DFT results

PBE gives NiFeB2 (Pmc21, #26) (-0.75% uniaxial strain along [100]) a lattice constant a of 3.029 Å, a lattice constant b of 3.944 Å, a lattice constant c of 5.279 Å, a density of 7.172 g/cm³, a mean distance to the nearest neighbour of 1.957 Å and a shortest distance from Ni to its first shell of neighbours of 2.100 Å. rev-vdW-DF2 predicts that Zn2MgO3 (P3m1, #156) has an electron effective mass of 0.21 m_e. PBEsol gives ZrSiO4 (P63mc, #186) (+3% biaxial strain in the (0001) plane) a lattice constant a of 6.004 Å, a lattice constant c of 9.131 Å, a density of 2.135 g/cm³, a mean distance to the nearest neighbour of 1.684 Å and a strain normal to the (0001) plane of -3.809 %. When unstrained ZrSiO4 (zircon, I41/amd) is measured, the density is 4.669 g/cm³ (298 K, X-ray diffraction). r2SCAN gives CuGaSi (P-43m) (remark: doubtful: it includes the strain energy of another functional's geometry) an energy relative to the F-43m order of -13.86 meV/atom. PBEsol predicts that Al2Zr4CO (P-3m1, #164) (on the lattice of Ti4Al2CO) has a mean distance to the nearest neighbour of 2.292 Å and a mean distance from the Zr site to its 3 nearest neighbours of 2.157 Å. PBEsol gives SiGe5N8 (Pm) a volume of 12.0 Å³/atom. SevenNet-0 (machine-learned potential) predicts that Ni2Pt2CoSi4 (P3m1, #156) (-1% uniaxial strain along [0001]) has an energy relative to the unstrained cell of 0.704 meV/atom and a uniaxial stress, positive in tension of -1.683 GPa. MACE-MPA-0 (machine-learned potential) gives VTi3Si4 (Pmmm, #47) (+1.5% biaxial strain in the (010) plane) a volume of 14.0 Å³/atom. PBEsol predicts that WTiO5 (Pm, #6) (at 7.5 GPa) has a longest distance from W to its first shell of neighbours of 2.080 Å and a change in volume of -4.410 %. PBE gives AlBNP (P3m1, #156) (-3% biaxial strain in the (0001) plane) an electron effective mass of 0.42 m_e. GFN1-xTB (tight binding) predicts that Al6GaPAs6 (Cm, #8) has a shear modulus (Hill average) of 29.71 GPa, a Young's modulus (Hill average) of 77.46 GPa, a Poisson's ratio (Hill average) of 0.304, a Vickers hardness (empirical estimate) of 4.485 GPa, a longitudinal speed of sound in a polycrystal of 5.227 km/s and a transverse speed of sound in a polycrystal of 2.775 km/s. r2SCAN predicts that NaBiRu2O6 (P4/mmm) has a formation energy of -1.20 eV/atom.